Calculated properties

CsSrBr3 (Pnma, #62), (100) surface plane, 12.6 Å film; PBEsol; average nearest-neighbor distance ⟨dNN⟩: 3.066 Å; height difference between the highest and lowest nuclei in the film: 11.07 Å; minimum atomic pair distance r_min: 2.871 Å
NiCu6 (C2/m, #12), (100) surface plane, 8.4 Å film; PBE; average nearest-neighbor distance ⟨dNN⟩: 2.493 Å; height difference between the highest and lowest nuclei in the film: 7.568 Å; minimum atomic pair distance r_min: 2.460 Å
TaWN2 (P-6m2), (11-20) surface, 5.8 Å film; PBE; average nearest-neighbor distance ⟨dNN⟩: 2.096 Å; height difference between the highest and lowest nuclei in the film: 4.225 Å; minimum atomic pair distance r_min: 2.040 Å
KNaGe7 (P3m1), (11-20) surface, 9.4 Å film; PBE; average nearest-neighbor distance ⟨dNN⟩: 2.713 Å; height difference between the highest and lowest nuclei in the film: 9.585 Å; minimum atomic pair distance r_min: 2.524 Å
ScGaN2 (R-3m, #166), (10-10) surface plane, 4.5 Å film; PBEsol; average nearest-neighbor distance ⟨dNN⟩: 1.929 Å; height difference between the highest and lowest nuclei in the film: 4.419 Å; minimum atomic pair distance r_min: 1.755 Å
PdNiSi2 (Pmn2_1, #31), (100) surface plane, 6.8 Å film; PBE; average nearest-neighbor distance ⟨dNN⟩: 2.304 Å; height difference between the highest and lowest nuclei in the film: 5.017 Å; minimum atomic pair distance r_min: 2.230 Å
Zn2SSe (R3m, #160), (11-20) surface plane, 3.9 Å film; PBEsol; average nearest-neighbor distance ⟨dNN⟩: 2.278 Å; height difference between the highest and lowest nuclei in the film: 2.490 Å; minimum atomic pair distance r_min: 2.240 Å
Mg2ZnS3 (P-3m1, #164), (11-20) surface plane, 3.6 Å film; PBEsol; average nearest-neighbor distance ⟨dNN⟩: 2.308 Å; height difference between the highest and lowest nuclei in the film: 2.160 Å; minimum atomic pair distance r_min: 2.227 Å
wurtzite CdS (P6_3mc, #186), (10-10) surface plane, 10.9 Å film; PBE; average nearest-neighbor distance ⟨dNN⟩: 2.509 Å; height difference between the highest and lowest nuclei in the film: 8.895 Å; minimum atomic pair distance r_min: 2.438 Å
TaP (P-6m2, #187), (11-20) surface plane, 13.1 Å film; PBEsol; average nearest-neighbor distance ⟨dNN⟩: 2.489 Å; height difference between the highest and lowest nuclei in the film: 11.59 Å; minimum atomic pair distance r_min: 2.444 Å
SnPtSSe3 (C2/m, #12), sheet, 1 layer; rev-vdW-DF2; average nearest-neighbor distance ⟨dNN⟩: 2.509 Å; thickness between the outermost atoms: 3.094 Å; lattice constant a: 3.736 Å; length of lattice vector b: 6.454 Å
Zr2CSn MAX phase, (11-20) surface plane, 6.8 Å film; PBE; average nearest-neighbor distance ⟨dNN⟩: 2.402 Å; height difference between the highest and lowest nuclei in the film: 4.994 Å; minimum atomic pair distance r_min: 2.154 Å